Calculated properties

Within r²SCAN+rVV10, chalcopyrite ZnGeSb₂ is found to have a crystallographic density Dx of 5.65 g/cm³, a ΔE vs. competing phases of 15 meV/atom and a cohesive energy of 2.86 eV/atom.